Calculated properties

DD-PBE0 on HSE06 geometries gives Al at the Sn position paired with In at the Sn position (AlSn–InSn) in rutile SnO2 in P42/mnm, no. 136 (charge -1, spin 1/2, about Cs symmetry, nucleus: Sn with 6 O at 2.02 to 2.11 Å, 3.72 Å from the atom with the most spin) (remark: the isotropic part lacks core polarization) an isotropic ¹¹⁹Sn hyperfine coupling a of 16.0 MHz and an axial ¹¹⁹Sn hyperfine coupling b (A∥ = a + 2b) of -0.41 MHz.